Calculated properties

* calcium lead chloride Ca5PbCl12 (space group C2/m): r²SCAN+rVV10 formation energy from the elements -2.54 eV/atom
* calcium rhodium arsenide CaRhAs (space group P213): r2SCAN formation energy from the elements -0.95 eV/atom